Calculated properties

r²SCAN gives InGa5 (space group Immm, No. 71) a nearest-neighbour spacing d(Ga–Ga) of 2.60 Å and a shortest In–Ga distance of 3.11 Å. r²SCAN gives Fr2AgAlF6 (space group Fm-3m) a C11 of 51.5 GPa, a C12 of 49.9 GPa and a C44 of 19.8 GPa. r2SCAN+SOC gives spinel Rb2Hg(CN)4 a valence-band spin splitting of 0.00 meV, a spin-splitting parameter α of the valence band of 0.00 eV Å, a CB spin splitting of 0.00 meV and a conduction band spin splitting parameter αc of 0.00 eV Å. r²SCAN predicts that Sc2GeTe (space group R-3m, No. 166) has a G of 45.4 GPa, a tensile modulus of 113 GPa, a lateral contraction ratio ν of 0.24, a density of 5.15 g cm⁻³, a B of 71.8 GPa and an A^U of 0.46. r²SCAN predicts that Ti3NbMn8 (space group P3m1, No. 156) has a G of 98.2 GPa, a tensile modulus of 215 GPa, a lateral contraction ratio ν of 0.09, a density of 6.52 g cm⁻³, a B of 88.3 GPa and an A^U of 0.02. r²SCAN predicts that LaYAgZn (space group P4mm, No. 99) has a wavelength of the dip in R(λ) of 490 nm and a reflectivity at the bottom of the spectral dip of 48 %. r²SCAN predicts that Hf4SnGeN2 (space group P-6m2, No. 187) has a PDOS(EF) of hafnium 5d orbitals per eV per atom of Hf of 0.52, a PDOS(EF) of tin 5s orbitals per eV per atom of Sn of 0.036, a PDOS(EF) of tin 5p orbitals per eV per atom of Sn of 0.19, a PDOS(EF) of germanium 4s orbitals per eV per atom of Ge of 0.024, a PDOS(EF) of germanium 4p orbitals per eV per atom of Ge of 0.27 and a PDOS(EF) of nitrogen 2p orbitals per eV per atom of N of 0.083. r2SCAN+SOC predicts that CrTiVS4 (space group Cm) has a Cr orbital magnetic moment (spin quantization axis along b) of -0.016 μ_B, a Ti orbital magnetic moment (spin quantization axis along b) of -0.014 μ_B, a V orbital magnetic moment (spin quantization axis along b) of -0.022 μ_B, an orbital moment per Cr atom for M ∥ [−0.06 0 1] of -0.017 μ_B, an orbital moment per Ti atom for M ∥ [−0.06 0 1] of -0.011 μ_B and an orbital moment per V atom for M ∥ [−0.06 0 1] of -0.021 μ_B. r²SCAN predicts that BaPt (space group Cmcm, No. 63) has a PDOS(EF) of barium 5d orbitals per eV per atom of Ba of 0.047 and a PDOS(EF) of platinum 5d orbitals per eV per atom of Pt of 0.051. r²SCAN predicts that TlClO4 (space group Pnma, No. 62) has a C11 of 28.6 GPa, a C12 of 22.8 GPa, a C13 of 12.1 GPa, a C22 of 29.5 GPa, a C23 of 13.1 GPa and a C33 of 34.5 GPa. r²SCAN gives NiCoPd2Te6 (space group R3) a PDOS(EF) of nickel 3d orbitals per eV per atom of Ni of 0.50, a PDOS(EF) of cobalt 3d orbitals per eV per atom of Co of 0.73, a PDOS(EF) of palladium 4d orbitals per eV per atom of Pd of 0.37, a PDOS(EF) of tellurium 5s orbitals per eV per atom of Te of 0.038 and a PDOS(EF) of tellurium 5p orbitals per eV per atom of Te of 0.52. r²SCAN gives Ti3RhC (space group Cmcm, No. 63) an electric field gradient Vzz at Rh of -0.84 ×10²¹ V/m², an EFG asymmetry (Rh) of 0.50, an electric field gradient Vzz at C of -0.05 ×10²¹ V/m² and an EFG asymmetry (C) of 0.29. r²SCAN gives Ag2MgF4 (space group I4/mmm, No. 139) a Bader partial charge averaged over Ag sites of 0.79 e, a Bader partial charge averaged over Mg sites of 1.79 e and a Bader partial charge averaged over F sites of -0.84 e. r²SCAN predicts that K2BaCeF8 (space group I-4m2, No. 119) has an electric field gradient Vzz at Ba of -4.44 ×10²¹ V/m², an EFG asymmetry (Ba) of 0.00, a magnitude of e²qQ/h at the Ba site of 25.4 MHz, a maximum barium nuclear quadrupole resonance (NQR) frequency of 12.7 MHz, an electric field gradient Vzz at Ce of -0.29 ×10²¹ V/m² and an EFG asymmetry (Ce) of 0.00. r²SCAN gives Pt9In2Al (space group P4/mmm, No. 123) a total DOS at the Fermi energy calculated with SOC of 0.66 per eV per atom. r²SCAN gives MnFe6Al5 (space group Cmmm, No. 65) a C11 of 236 GPa, a C12 of -51.2 GPa, a C13 of 93.3 GPa, a C22 of 233 GPa, a C23 of 115 GPa and a C33 of 196 GPa.